Simulation summary

Formula  Symmetry  System  Functional  Remark  Formation energy [eV]
CdZn5Te6  P1  neutral Te vacancy (site 3 of 6), 24-atom cell, from the pure elements  DFT (LDA)  doubtful: it includes the strain energy of another functional's geometry  3.45
wurtzite AlN  P6_3mc, hexagonal  neutral interstitial nitrogen, aluminum-rich, 48 atoms/cell  MACE-MPA-0 (machine-learned potential)  -  6.72
ordered Sn0.5Si0.5O2  Pc, monoclinic  neutral interstitial oxygen, 24-site supercell, all Δμ = 0 relative to the elemental phases  SevenNet-0 (machine-learned potential)  -  1.51
ordered W0.25Mo0.75S2  Pmm2, orthorhombic  neutral sulfur on the molybdenum site (site 3 of 3), 24-site supercell, all Δμ = 0 relative to the elemental phases  DFT-PBEsol  doubtful: it includes the strain energy of another functional's geometry  5.98
GeN4SiSn  Cm, monoclinic  neutral germanium on the tin site, 28-site supercell, all Δμ = 0 relative to the elemental phases  DFT (LDA)  doubtful: it includes the strain energy of another functional's geometry  -0.48
AlAsGaN  P3m1, trigonal  neutral arsenic vacancy defect, 36-site supercell, all Δμ = 0 relative to the elemental phases  SevenNet-l3i5 (machine-learned potential)  -  -0.29
Al2C2Ti3Y3  P4mm, tetragonal  neutral aluminum vacancy defect (8-fold site), 30-site supercell, all Δμ = 0 relative to the elemental phases  vdW-DF  doubtful: it includes the strain energy of another functional's geometry  3.14
CoNiSi4  Imma, orthorhombic  neutral cobalt on the nickel site (site 1 of 2), 24-site supercell, all Δμ = 0 relative to the elemental phases  DFT (LDA)  doubtful: it includes the strain energy of another functional's geometry  -0.22
SiSe2  Ibam  neutral Se-on-Si antisite, 36-atom cell, Si-rich  PBEsol+D3(BJ)  doubtful: it includes the strain energy of another functional's geometry  3.23
NaSi2  P4132  neutral Na-on-Si antisite, 24-atom cell, Na-rich  AM05  doubtful: it includes the strain energy of another functional's geometry  1.41
α-Fe  -  neutral nitrogen in an interstitial position, 32-site supercell, all Δμ = 0 relative to the elemental phases  DFT-r2SCAN  -  -0.13
MgCu  P4mm  neutral Cu vacancy (13-fold site), 24-atom cell, Cu-rich  DFT-PBEsol  -  0.85
Al4In4N12ScY3  P3m1, trigonal  neutral indium vacancy defect (site 1 of 2), 24-site supercell, all Δμ = 0 relative to the elemental phases  PET-OMat-S (machine-learned potential)  -  4.00
CrMoN2  Pmm2, orthorhombic  neutral chromium vacancy defect, 32-site supercell, all Δμ = 0 relative to the elemental phases  DFT-PBEsol  -  1.07
ordered In0.5Ga0.5AlO3  Cm, monoclinic  neutral aluminum vacancy defect (4-fold site), 30-site supercell, all Δμ = 0 relative to the elemental phases  r2SCAN+D3(BJ)  doubtful: it includes the strain energy of another functional's geometry  12.98
zinc-blende GaSb  -  neutral lithium in an interstitial position, gallium-rich, 32 atoms/cell  SevenNet-l3i5 (machine-learned potential)  -  -0.55